Computed values

Cd substituting for In in Y6RuIn2 (space group P31m) (1 in 6) was studied in hybrid DFT (HSE06) (remark: doubtful: this method may have relaxed the cell to another structure than the given one), where its density of electronic states g(E) within roughly 0.4 eV on either side of the Fermi level equals 0.826 states/eV per atom.
The (110) surface of MgZrN2 (space group I41/amd) (11.0 Å film) was studied in HISS, where its calculated Eg^dir equals 2.435 eV.
Sn substituting for As (site 1 of 3) in ScAs3S6 (space group P21/m) (1 in 12) was studied in r2SCAN+D3(BJ), where its lattice constant a equals 10.92 Å, its b equals 3.543 Å, its cell length c equals 11.33 Å, its mean distance between the dopant and its 3 nearest neighbours equals 2.623 Å and its atomic volume change ΔΩ/Ω0 equals 0.638 %.
Within r2SCAN+SOC, P_Sb in a sheet of GeSbTe3 (on 1 of 8 sublattice sites) is found to have a density of electronic states g(E) within roughly 0.4 eV on either side of the Fermi level of 0.466 states/eV per atom.
Within DFT (r2SCAN), Ga7AlN5As3 (space group P3m1) is found to have a lattice constant a of 6.983 Å and a cell length c of 5.711 Å.
Within hybrid DFT (HSE06), a (110)-oriented PbPo surface (space group Fm-3m) (t_film = 7.0 Å) (remark: doubtful: it includes the strain energy of another functional's geometry) is found to have an E_surf of 0.43 J/m2.
Within HSE12, RaSr2F6 (space group I4/mmm) is found to have a calculated energy band gap of 8.56 eV.
Within HISS, a (110)-oriented UCo surface (space group I2_13) (t_film = 13.2 Å) is found to have a calculated energy band gap of 0.00 eV.